Simulation summary

We ran r²SCAN+rVV10 on trigonal PtSi₂As₄ (P3̄) and found that its theoretical density is 6.22 g/cm3, its decomposition energy ΔE_d (compound minus competing phases) is 27 meV/atom and its E_coh is 4.29 eV atom⁻¹. When orthorhombic YCo₃Ag₃ (Cmcm) is calculated with r2SCAN, the E_form is -0.09 eV atom⁻¹. We ran PBEsol on the (0001) surface of Sr3NiPd8 (R3m) and found that its surface energy γ is 1.11 J/m2. When monoclinic Zr₂CO₂ (C2/m) is calculated with r²SCAN+rVV10, the magnetic moment is 0.00 μB/atom. When tetragonal lanthanum monoantimonide (I4₁md) is calculated with r2SCAN, the magnetic moment is 0.00 μB/atom. We ran r2SCAN on tetragonal TcTe₂O₆ (P4bm) and found that its modulus of elasticity in shear is 43 GPa and its elastic modulus is 106 GPa. When SrNi2O4 (P21/m) is calculated with r²SCAN+U, the volume is 11.7 Å3/atom. We ran r²SCAN+U on monoclinic Mg₂FeO₃ (P2₁/m) and found that its calculated direct gap E_g^dir is 2.86 eV. When Ni9Ge (P4/mmm) is calculated with r2SCAN, the bulk modulus B is 207 GPa. When triclinic Bi₂MoO₅ (P1) is calculated with r²SCAN+rVV10, the E_form is -1.66 eV atom⁻¹. We ran r2SCAN on orthorhombic YIrO₄ (Pca2₁) and found that its volume is 12.3 Å3/atom. We ran r²SCAN+U on Cs2RbFeBr5F (Cm) and found that its magnetic moment is 0.00 μB/atom. We ran r2SCAN on GdIn3O6 (P-3m1) and found that its E_form is -2.19 eV atom⁻¹. We ran r²SCAN+U on monoclinic LiCr₂NbVO₈ (Cc) (remark: the magnetic order is undecided) and found that its magnetic moment is 0.00 μB/atom. When W4Sb2Se8S3 (R3) is calculated with optB86b-vdW, the E_form is -0.42 eV atom⁻¹. When triclinic Cu₃Re₂O₁₀ (P1̄) is calculated with r²SCAN+U+rVV10, the bulk modulus B is 29 GPa.